cubic ZnCo3C (space group Pm-3m, cubic), lattice fixed to that of MgCo3C by LDA → DOS within ~0.2 eV of EF 0.872 states/eV per atom, spin polarisation of the electronic states near the Fermi level -41.08 %, largest on-site spin moment 0.295 μ_B
YN (space group P4/nmm) by PET-MAD-S 1.6 (machine-learned potential) → total energy with respect to the NaCl-type structure 515.6 meV atom⁻¹
orthorhombic MnNiSSe (space group Pmc21, orthorhombic), +1% axial strain along [100] at fixed cross-section by PBEsol → DOS within ~0.2 eV of EF 0.424 states/eV per atom, spin polarisation of the electronic states near the Fermi level 79.88 %, largest on-site spin moment 3.375 μ_B
trigonal Sn3S5Se (space group P3m1, trigonal), [0001] axis strained uniaxially by +1.5% by PBE+D3(BJ) → CBM effective mass 0.38 m0
tetragonal MnFe2Ni9 (space group P4/mmm, tetragonal) by SevenNet-l3i5 (machine-learned potential) (remark: without LO-TO splitting) → highest phonon wavenumber at q = 0 (without LO–TO splitting) 273 1/cm
trigonal ZnMnSeS (space group P3m1, trigonal), +1.6% biaxial strain parallel to (0001) by PBE → volume per atom 23.4 Å^3/atom
tetragonal tantalum nitride (TaN) (space group I41md, tetragonal), -1.5% biaxial strain parallel to (110) by PBEsol0 (remark: doubtful: the step to a band edge, which was taken from another method's bands, may not hold here) → theoretical smallest direct gap 2.051 eV
CsGaS2-mC16, [010] axis strained uniaxially by +1% by PBE → strain energy 0.066 meV atom⁻¹, uniaxial stress σ (positive in tension) 0.145 GPa
monoclinic In2GaAlSb4 (space group Pm, monoclinic) by PBEsol → ΔHf -0.08 eV atom⁻¹
rhombohedral BaHfN2 (space group R3m, rhombohedral), (0001) in-plane biaxial strain of +2.4%, no out-of-plane cell relaxation by PBEsol → mean nearest-neighbor separation 2.146 Å, minimum distance from Ba to its nearest neighbors 2.512 Å, longest Ba bond length in the first coordination shell 2.512 Å
triclinic In3As2Sb (space group P1, triclinic), +1.5% biaxial strain parallel to (010) by PET-OMat-S+D3(BJ) (machine-learned potential) → strain energy 3.763 meV atom⁻¹, mean in-plane stress (negative in compression) 1.299 GPa
orthorhombic MoVSi2 (space group Cmmm, orthorhombic) by PET-OMat-S (machine-learned potential) → wavenumber of the lowest-lying optical phonon at the Brillouin zone centre (negative if imaginary) -132.4 1/cm
trigonal Si7C (space group P3m1, trigonal), [11-20] axis strained uniaxially by -1.6% by PET-MAD-S 1.6 (machine-learned potential) → strain energy 2.110 meV atom⁻¹, uniaxial stress σ (positive in tension) -2.408 GPa
orthorhombic Co2ZrSnH6 (space group Amm2, orthorhombic), -1.6% biaxial strain parallel to (001) by PET-OMat-S (machine-learned potential) → volume per atom 8.6 Å^3/atom
monoclinic TiNbAl6 (space group C2/m, monoclinic) by PBEsol → volume per atom 15.7 Å^3/atom
hexagonal Pd6MoSi6 (space group P6/mmm, hexagonal) by PET-OMat-S (machine-learned potential) → ΔHf -0.26 eV atom⁻¹